{"formula": "spinel germanium nitride", "case": "P = 10 GPa", "xc": "MACE-MPA-0 (machine-learned potential)", "mean atomic volume [Å³/atom]": 9.8}
{"formula": "fergusonite lanthanum niobate", "sg": "C2/c", "case": "[001] axis strained uniaxially by -0.8%", "xc": "r2SCAN meta-GGA", "total (electronic + ionic) dielectric constant": 24.0, "observed": "unstrained LaNbO4 (C2/c): static permittivity 19.3 (microwave dielectric ceramic)"}
{"formula": "CuSi", "sg": "Immm", "xc": "r2SCAN meta-GGA", "mean atomic volume [Å³/atom]": 13.8}
{"formula": "CoNi₂Al₃", "sg": "P4/mmm", "xc": "PET-OMAD-S (machine-learned potential)", "remark": "without LO-TO splitting", "top zone-centre optical mode [1/cm]": 360}